Compound, Symmetry, Case, Theory, Remark, Result
Ba3AlSb2SO8, Cm, middle pair, HSEsol, -, density of states within about 0.4 eV of the Fermi level 0.075 states/eV per atom
Mn2Ni5Ge, #55, "neutral Ni-site vacancy (site 2 of 3), vs. pure elements, 32 atoms/cell", DFT (PBEsol), -, formation energy 1.55 eV
Hf4VN4(110) surface, #87, 4.9 Å thick film, HSE06 hybrid DFT, -, theoretical band gap 0.00 eV
Ba2AgAuSb2, P-6m2, "Ge substituting for Sb (next to 3 Ag), 1 in 8", r2SCAN meta-GGA, -, density of states within about 0.4 eV of the Fermi level 0.227 states/eV per atom
Pd6Sb2P, #157, "neutral Pd-site vacancy (12-fold site), vs. pure elements, 27 atoms/cell", OFR2, doubtful: it includes the strain energy of another functional's geometry, formation energy 0.72 eV
CdAs2, #98, "substitutional W impurity at the Cd site, 1 in every 8 substituted", r2SCAN meta-GGA, "doubtful: the moment doesn't fit the electron count, so bands are partly filled on this k-mesh", theoretical gap between filled and empty levels 0.000 eV
MnFe5Ge3, #162, "substitutional Mo impurity at the Mn site (8-fold site), 1 in every 4 substituted", GAM, doubtful: it includes the strain energy of another functional's geometry, substitution energy -0.24 eV
Ta5Mo, P-3m1, "(10-10) surface, 4.0 Å film", r2SCAN meta-GGA, -, work function 4.11 eV
MnPd8, I4/mmm, "(110) surface, 11.6 Å film", HSE06 hybrid DFT, doubtful, work function 4.93 eV
AuCoS2(11-20) surface, #194, 6.6 Å thick film, DFT (PBEsol), -, ionization energy 5.34 eV
CsRbOsO4(100) surface, #82, 6.6 Å thick film, HSEsol+SOC, -, theoretical smallest direct gap 2.524 eV
InGa5P3As3, #25, "neutral P on the Ga site (next to 3 As and 1 P), cell size N_atoms = 24", HSE06 hybrid DFT, -, theoretical widest gap near the Fermi level 0.478 eV; theoretical gap between filled and empty levels 0.048 eV
TiTa2V3C3, #156, "substitutional Fe impurity at the vanadium site (site 1 of 3), 1 in every 12 substituted", HSEsol, -, density of states within about 0.4 eV of the Fermi level 0.322 states/eV per atom
Ca2CuO3, Immm, "Ga substituting for Cu, 1 in 5", r2SCAN meta-GGA, -, lattice constant a 3.240 Å; lattice constant b 3.807 Å; lattice constant c 12.20 Å; mean distance from the doped site to its 4 nearest neighbours 1.886 Å; change in volume per atom 1.170 %
imiterite (Ag2HgS2), -, "(010) face, 11.8 Å thick film", HSEsol, -, ionization energy 6.04 eV
Sc8CuC4, #2, "substitutional Mg impurity at the Sc site (site 1 of 2), 1 in every 16 substituted", DFT-LDA, -, density of states within about 0.4 eV of the Fermi level 0.774 states/eV per atom